Calculated properties

## monoclinic C5Cl3MnO5Sn [No. 14], +1% biaxial strain parallel to (001)
r2SCAN+rVV10 results
me*: 1.88 m₀